Relaxed structures from a DFT study of interstitial Be at the In core of the 90° Shockley partial in InP (F-43m)

They can include metastable forms and reference structures, such as a clean host or a free molecule. Learned potentials proposed many of the starting structures, and made any amorphous part.

The defect in the dipole's cell (BeIn288P288, charge +3, net moment 1 μB), relaxed in r2SCAN:
577
Lattice="20.4103 -20.5032 0.021 22.9027 20.5032 -0.0398 0 0 16.707" pbc="T T T"
P 11.419 -10.666 0.017
P 25.871 -10.647 0.003
In 21.087 -9.814 0.005
In 28.275 -9.818 0.008
P 21.137 -7.253 0.005
P 28.303 -7.268 0.009
In 16.334 -6.381 0.005
In 23.547 -6.391 0.004
In 30.702 -6.43 0.028
P 30.78 -3.866 0.011
P 37.686 -3.925 -0.005
P 16.489 -3.821 0.005
P 23.692 -3.831 -0.003
In 18.941 -2.974 0.002
In 26.101 -2.957 -0.007
P 19.361 -0.441 0.008
In 21.769 0.452 -0.01
Be 15.112 0.77 0.011
P 15.127 2.929 -0.005
P 36.876 2.94 -0.013
P 22.085 2.996 -0.006
In 17.435 3.936 0.002
In 24.504 3.87 -0.011
P 24.606 6.424 -0.006
P 31.885 6.362 0.034
P 17.454 6.463 0.011
In 12.668 7.246 -0.002
In 34.308 7.25 -0.012
In 19.852 7.296 -0.001
In 27.027 7.265 -0.003
P 12.652 9.78 0.001
P 19.841 9.84 0.004
P 27.053 9.826 -0.011
In 15.043 10.635 0.039
In 22.237 10.696 -0.012
In 29.472 10.674 0.001
P 22.169 13.25 -0.021
P 29.432 13.24 -0.024
In 17.388 14.032 -0.005
In 24.57 14.094 -0.03
In 31.869 3.781 0.108
P 15.002 13.178 0.091
In 33.182 -3.084 0.287
P 33.929 -0.612 0.896
P 36 -0.625 1.736
P 15.686 -0.276 1.844
In 12.669 -6.302 2.05
P 12.743 -3.702 1.985
In 15.256 -2.828 2.009
P 30.042 -0.497 2.005
In 4.545 0.433 2.039
In 25.388 0.449 1.995
In 40.838 0.453 2.034
P 11.495 2.955 2.011
In 6.716 3.909 2.037
In 13.91 3.855 2.029
In 23.21 17.516 2.039
P 22.84 20.067 2.041
P 17.619 -17.501 2.083
In 20.023 -16.636 2.087
P 19.908 -14.082 2.091
P 27.074 -14.056 2.074
In 15.029 -13.263 2.095
In 22.31 -13.228 2.092
P 15.038 -10.68 2.094
P 22.283 -10.674 2.091
P 29.452 -10.688 2.091
In 31.86 -9.896 2.096
In 10.214 -9.774 2.108
In 17.462 -9.812 2.097
In 24.68 -9.811 2.094
P 31.844 -7.363 2.098
P 24.719 -7.259 2.091
P 10.23 -7.18 2.087
P 17.517 -7.24 2.102
In 19.948 -6.398 2.096
In 27.12 -6.42 2.092
P 5.172 -3.854 2.087
P 27.225 -3.864 2.079
P 20.099 -3.837 2.101
In 36.51 -3.137 2.099
In 7.577 -2.963 2.087
In 22.527 -2.965 2.084
In 29.621 -3.038 2.095
P 6.923 -0.464 2.057
P 22.943 -0.425 2.063
In 18.155 0.445 2.058
P 4.359 2.989 2.051
P 18.523 2.989 2.091
P 25.713 2.994 2.066
In 35.543 3.723 2.074
In 28.17 3.825 2.072
In 20.921 3.862 2.087
P 35.508 6.322 2.064
P 13.854 6.397 2.075
P 21.01 6.415 2.089
P 28.246 6.393 2.08
In 30.679 7.236 2.128
In 9.057 7.281 2.055
In 16.248 7.265 2.097
In 23.413 7.281 2.084
P 16.241 9.805 2.12
P 23.431 9.838 2.079
P 30.706 9.821 2.09
In 18.635 10.666 2.094
In 25.841 10.685 2.076
P 18.579 13.217 2.093
P 25.79 13.245 2.062
In 20.964 14.09 2.072
In 28.201 14.092 2.064
P 20.827 16.646 2.051
In 34.223 -6.533 2.225
P 33.033 2.885 2.246
P 34.162 -3.997 2.409
In 10.654 0.542 2.549
In 32.347 0.418 2.646
P 39.557 -0.432 4.049
In 28.825 0.428 4.04
In 37.075 0.433 3.985
In 8.226 0.605 3.958
P 9.035 -3.655 4.146
P 16.401 -3.736 4.145
P 12.376 -0.513 4.123
P 26.438 -0.441 4.134
In 14.767 0.479 4.08
P 36.849 2.977 4.144
P 7.901 3.125 4.132
In 39.286 3.847 4.125
In 10.289 3.964 4.065
P 10.276 6.484 4.146
P 29.496 13.305 4.147
In 24.572 14.096 4.15
P 24.43 16.652 4.131
In 19.632 17.533 4.128
P 21.225 -17.508 4.175
In 23.615 -16.644 4.176
P 16.276 -14.096 4.177
P 23.504 -14.095 4.181
In 18.692 -13.233 4.178
In 25.891 -13.232 4.178
P 11.422 -10.677 4.189
P 18.674 -10.671 4.18
P 25.854 -10.689 4.181
In 28.251 -9.869 4.182
In 13.836 -9.773 4.172
In 21.089 -9.822 4.181
P 21.139 -7.264 4.18
P 28.25 -7.332 4.182
P 13.863 -7.181 4.16
In 30.661 -6.591 4.192
In 23.545 -6.399 4.179
In 9.014 -6.276 4.172
In 16.301 -6.323 4.163
P 30.638 -4.07 4.167
P 37.699 -3.898 4.201
P 23.684 -3.844 4.172
In 3.925 -2.992 4.17
In 11.6 -2.994 4.167
In 18.891 -2.956 4.172
In 26.092 -2.988 4.167
P 3.532 -0.446 4.186
P 19.285 -0.415 4.178
In 1.118 0.444 4.161
In 21.748 0.447 4.152
P 29.359 2.946 4.183
P 14.964 3.017 4.174
P 22.088 2.992 4.172
In 17.371 3.869 4.17
In 24.512 3.859 4.157
P 17.42 6.415 4.187
P 24.617 6.421 4.165
P 31.88 6.353 4.239
In 34.31 7.235 4.158
In 12.68 7.283 4.15
In 19.822 7.271 4.173
In 27.037 7.278 4.164
P 12.652 9.816 4.172
P 19.831 9.82 4.178
P 27.076 9.848 4.16
In 15.056 10.626 4.214
In 22.229 10.687 4.168
In 29.497 10.719 4.17
P 22.171 13.242 4.159
In 17.393 14.052 4.187
In 31.852 3.772 4.329
P 15.025 13.16 4.266
In 32.923 -3.12 4.488
P 32.246 -0.633 5.125
P 30.168 -0.635 5.948
P 36.115 -0.496 6.13
P 7.27 -0.374 6.147
In 40.805 0.445 6.139
P 17.514 -7.218 6.244
P 5.228 -3.815 6.244
In 29.582 -3.13 6.242
In 7.646 -2.934 6.219
P 22.909 -0.427 6.245
In 4.791 0.447 6.209
In 25.333 0.461 6.239
In 11.539 0.614 6.188
P 4.417 2.99 6.234
P 11.432 3.109 6.212
In 13.845 3.942 6.238
In 28.131 3.853 6.243
P 35.557 6.41 6.249
In 9.076 7.291 6.248
In 25.852 10.695 6.248
P 25.812 13.26 6.234
In 20.972 14.103 6.245
In 28.226 14.119 6.23
P 20.832 16.66 6.219
In 23.218 17.527 6.217
P 22.837 20.075 6.186
P 17.604 -17.505 6.256
In 20.018 -16.645 6.262
P 19.901 -14.088 6.27
P 27.096 -14.046 6.276
In 15.071 -13.217 6.265
In 22.307 -13.238 6.271
P 22.277 -10.682 6.272
P 29.461 -10.677 6.273
P 15.053 -10.648 6.258
In 31.866 -9.876 6.288
In 10.212 -9.784 6.275
In 17.472 -9.788 6.259
In 24.675 -9.823 6.27
P 24.707 -7.273 6.27
P 31.849 -7.34 6.301
P 10.223 -7.19 6.265
In 27.111 -6.454 6.275
In 12.671 -6.36 6.285
In 19.948 -6.393 6.261
P 27.189 -3.902 6.267
P 12.753 -3.771 6.316
P 20.092 -3.834 6.25
In 22.522 -2.969 6.256
In 36.502 -3.042 6.272
In 15.249 -2.926 6.293
P 15.649 -0.37 6.34
In 18.143 0.45 6.293
P 18.496 2.99 6.27
P 25.689 3.002 6.254
In 35.637 3.849 6.273
In 6.765 3.923 6.252
In 20.912 3.86 6.257
P 21.006 6.416 6.261
P 28.232 6.413 6.26
P 13.847 6.466 6.255
In 16.257 7.277 6.276
In 23.415 7.28 6.252
In 30.663 7.26 6.303
P 16.247 9.815 6.303
P 23.44 9.84 6.253
P 30.697 9.836 6.265
In 18.644 10.665 6.267
P 18.593 13.211 6.266
In 34.237 -6.521 6.369
P 33.219 2.944 6.427
P 34.187 -3.98 6.484
In 33.836 0.467 6.817
In 29.12 0.434 8.187
In 37.351 0.412 8.162
P 21.244 -17.51 8.34
In 23.637 -16.649 8.347
P 37.69 -3.919 8.348
P 8.865 -3.811 8.343
P 23.687 -3.832 8.347
In 3.974 -2.971 8.341
In 11.313 -3.026 8.323
In 26.098 -2.961 8.344
P 10.691 -0.484 8.274
P 3.627 -0.419 8.313
P 19.337 -0.446 8.344
P 26.626 -0.432 8.251
P 39.737 -0.447 8.267
In 1.161 0.441 8.299
In 8.252 0.493 8.337
In 21.758 0.45 8.331
P 36.879 2.945 8.34
P 7.953 3.031 8.332
P 22.078 2.995 8.346
P 29.392 2.974 8.308
In 10.301 3.945 8.346
In 24.501 3.872 8.341
In 39.291 3.864 8.317
P 24.603 6.427 8.346
P 10.275 6.468 8.338
In 34.305 7.247 8.341
In 27.025 7.27 8.35
P 27.055 9.834 8.342
In 22.244 10.705 8.342
P 22.188 13.263 8.333
P 29.441 13.254 8.329
In 17.394 14.04 8.349
In 24.592 14.115 8.324
P 24.468 16.676 8.301
In 19.635 17.502 8.314
P 16.279 -14.079 8.359
P 23.523 -14.093 8.353
In 18.693 -13.215 8.356
In 25.899 -13.191 8.356
P 11.415 -10.669 8.371
P 18.666 -10.65 8.356
P 25.881 -10.648 8.358
In 13.843 -9.817 8.36
In 21.085 -9.81 8.357
In 28.287 -9.825 8.366
P 28.307 -7.274 8.365
P 13.898 -7.244 8.352
P 21.13 -7.25 8.355
In 8.951 -6.385 8.357
In 16.332 -6.39 8.354
In 23.543 -6.392 8.356
In 30.706 -6.437 8.381
P 30.78 -3.872 8.364
P 16.472 -3.824 8.352
In 18.93 -2.986 8.353
P 14.975 3.15 8.364
In 17.401 3.918 8.358
P 31.883 6.359 8.388
P 17.442 6.454 8.366
In 12.672 7.29 8.35
In 19.845 7.295 8.352
P 12.657 9.816 8.352
P 19.845 9.843 8.358
In 15.054 10.649 8.392
In 29.473 10.684 8.354
P 15.008 13.19 8.445
In 14.694 0.644 8.508
In 31.867 3.779 8.462
In 33.18 -3.084 8.64
P 33.923 -0.613 9.249
P 35.996 -0.624 10.086
In 11.998 0.621 10.142
P 12.759 -3.756 10.35
In 25.389 0.449 10.34
P 22.871 20.073 10.339
P 17.632 -17.497 10.429
In 20.039 -16.635 10.427
P 19.913 -14.08 10.436
P 27.094 -14.048 10.436
In 22.317 -13.229 10.436
P 22.285 -10.674 10.439
In 24.683 -9.811 10.445
P 24.719 -7.259 10.442
P 10.225 -7.183 10.449
In 19.942 -6.399 10.449
In 27.121 -6.423 10.445
In 12.672 -6.346 10.413
P 27.223 -3.866 10.43
P 5.225 -3.815 10.445
In 15.272 -2.956 10.433
In 22.524 -2.965 10.435
In 29.62 -3.042 10.447
P 30.04 -0.5 10.356
P 22.942 -0.425 10.403
In 4.773 0.442 10.429
In 18.251 0.452 10.445
In 40.862 0.458 10.361
P 4.41 2.986 10.42
P 18.509 2.998 10.444
P 25.715 2.994 10.413
P 11.464 3.08 10.436
In 35.541 3.724 10.426
In 28.171 3.826 10.422
In 6.758 3.921 10.408
In 20.918 3.868 10.436
P 35.507 6.323 10.417
P 21.009 6.421 10.442
P 28.245 6.394 10.431
In 9.078 7.279 10.434
In 23.415 7.289 10.437
P 23.439 9.847 10.433
P 30.703 9.821 10.443
In 18.648 10.681 10.448
In 25.85 10.701 10.43
P 18.589 13.229 10.445
P 25.811 13.265 10.417
In 20.975 14.099 10.423
In 28.225 14.122 10.422
P 20.841 16.655 10.4
In 23.227 17.523 10.385
In 15.027 -13.262 10.451
P 15.036 -10.68 10.457
P 29.461 -10.689 10.457
In 31.866 -9.893 10.462
In 10.211 -9.777 10.464
In 17.457 -9.805 10.452
P 31.846 -7.36 10.456
P 17.507 -7.23 10.465
P 20.093 -3.837 10.453
In 36.509 -3.134 10.451
In 7.645 -2.941 10.467
P 7.246 -0.386 10.496
P 15.822 -0.43 10.515
In 13.831 3.996 10.465
P 13.857 6.508 10.456
In 30.678 7.236 10.48
In 16.271 7.293 10.46
P 16.254 9.828 10.475
In 34.225 -6.529 10.579
P 33.033 2.885 10.599
P 34.161 -3.994 10.763
In 32.344 0.418 11
In 37.077 0.433 12.328
P 12.4 -0.472 12.409
P 39.56 -0.431 12.371
In 28.824 0.428 12.391
P 21.223 -17.508 12.52
In 23.613 -16.644 12.523
P 16.276 -14.096 12.529
P 23.504 -14.095 12.528
In 18.692 -13.233 12.523
In 25.89 -13.231 12.533
P 11.422 -10.676 12.545
P 18.674 -10.671 12.53
P 25.853 -10.688 12.535
In 28.252 -9.869 12.541
In 13.834 -9.768 12.539
In 21.089 -9.821 12.529
P 21.138 -7.263 12.53
P 28.25 -7.332 12.537
P 13.862 -7.175 12.539
In 30.661 -6.59 12.549
In 23.545 -6.397 12.529
In 9.021 -6.265 12.541
P 30.638 -4.07 12.522
P 23.684 -3.842 12.522
P 9.052 -3.643 12.536
In 3.926 -2.993 12.518
In 11.624 -2.95 12.497
In 18.902 -2.962 12.536
In 26.092 -2.985 12.517
P 3.527 -0.447 12.462
P 26.436 -0.438 12.482
In 1.116 0.444 12.466
In 21.791 0.448 12.513
P 29.359 2.947 12.534
P 14.965 3.013 12.51
P 22.098 2.995 12.514
P 36.85 2.976 12.493
P 7.906 3.124 12.523
In 39.287 3.847 12.47
In 17.368 3.867 12.542
In 24.519 3.863 12.504
P 17.425 6.415 12.544
P 24.621 6.425 12.516
P 10.284 6.458 12.53
In 34.31 7.236 12.513
In 19.826 7.272 12.532
In 27.041 7.282 12.516
P 12.65 9.823 12.548
P 19.833 9.821 12.532
P 27.079 9.852 12.513
In 22.23 10.688 12.522
In 29.5 10.724 12.523
P 22.172 13.243 12.512
P 29.502 13.31 12.505
In 17.393 14.053 12.539
In 24.572 14.096 12.502
P 24.431 16.652 12.481
In 19.632 17.534 12.474
In 16.306 -6.337 12.554
P 37.699 -3.897 12.551
P 16.416 -3.756 12.582
P 19.347 -0.427 12.556
In 10.309 3.928 12.572
P 31.881 6.354 12.591
In 12.677 7.292 12.561
In 15.056 10.629 12.571
P 15.025 13.162 12.62
In 14.788 0.467 12.676
In 8.196 0.6 12.67
In 31.852 3.773 12.682
In 32.922 -3.12 12.842
P 32.246 -0.632 13.479
In 10.66 0.555 13.972
P 30.168 -0.632 14.302
P 36.124 -0.496 14.48
In 40.783 0.439 14.469
P 22.807 20.069 14.487
P 17.591 -17.51 14.603
In 20.001 -16.645 14.603
P 19.895 -14.089 14.616
P 27.078 -14.053 14.635
In 15.072 -13.218 14.62
In 22.299 -13.235 14.615
P 22.274 -10.68 14.621
P 29.455 -10.686 14.633
P 15.055 -10.648 14.618
In 10.218 -9.773 14.631
In 17.478 -9.801 14.618
In 24.671 -9.82 14.62
P 24.705 -7.27 14.622
P 10.234 -7.176 14.627
P 17.527 -7.235 14.617
In 19.955 -6.396 14.619
In 27.109 -6.448 14.627
In 12.67 -6.288 14.647
P 5.178 -3.858 14.602
P 27.188 -3.896 14.618
P 20.105 -3.838 14.612
In 29.581 -3.125 14.595
In 7.584 -2.966 14.589
In 22.531 -2.967 14.612
In 36.503 -3.043 14.624
P 6.92 -0.471 14.584
P 22.93 -0.427 14.612
In 4.549 0.436 14.603
In 25.347 0.464 14.597
P 4.367 2.992 14.6
P 18.529 2.992 14.618
P 25.692 3.006 14.606
In 35.639 3.847 14.625
In 6.723 3.914 14.618
In 20.929 3.86 14.603
In 28.134 3.856 14.595
P 13.858 6.399 14.63
P 21.014 6.415 14.615
P 28.236 6.416 14.612
P 35.559 6.409 14.602
In 9.064 7.278 14.613
In 16.25 7.268 14.634
In 23.419 7.276 14.605
P 23.435 9.834 14.607
P 30.703 9.84 14.618
In 18.639 10.658 14.62
In 25.846 10.68 14.602
P 18.587 13.205 14.618
P 25.792 13.24 14.589
In 20.965 14.097 14.595
In 28.203 14.088 14.586
P 20.819 16.654 14.568
In 23.203 17.521 14.562
In 31.858 -9.876 14.658
P 31.845 -7.341 14.661
In 34.235 -6.523 14.724
P 12.744 -3.681 14.691
In 15.262 -2.828 14.705
In 18.179 0.446 14.654
P 11.511 2.941 14.659
In 13.924 3.86 14.653
In 30.667 7.264 14.656
P 16.242 9.807 14.657
P 34.187 -3.982 14.838
P 33.22 2.943 14.779
P 15.712 -0.279 14.902
In 33.843 0.467 15.169
In 29.123 0.438 16.543
In 37.356 0.408 16.517
P 26.631 -0.429 16.612
P 39.746 -0.447 16.621
In 12.654 0.917 16.614
P 21.195 -17.51 16.694
In 23.582 -16.636 16.698
P 16.279 -14.085 16.712
P 23.499 -14.084 16.705
In 18.695 -13.225 16.711
In 25.879 -13.19 16.707
P 18.672 -10.662 16.712
In 13.841 -9.796 16.712
P 13.894 -7.216 16.702
In 8.94 -6.389 16.71
P 8.832 -3.82 16.696
In 3.923 -3 16.692
In 11.252 -2.944 16.695
P 3.412 -0.47 16.67
P 10.46 -0.443 16.668
In 1.012 0.435 16.655
In 7.991 0.435 16.668
P 7.908 2.995 16.681
P 29.392 2.978 16.663
In 10.262 3.893 16.683
In 39.286 3.859 16.671
P 10.265 6.424 16.69
P 24.423 16.649 16.654
In 19.63 17.5 16.667
